| Compound | Space group | Theory | Bulk modulus B0 [GPa] |
|---|---|---|---|
| monoclinic BiLa4As2Te | P2/m | PET-MAD-S 1.6 (machine-learned potential) | 53 |
| tetragonal InCd2AuSe4 | I-42m | PBEsol | 56 |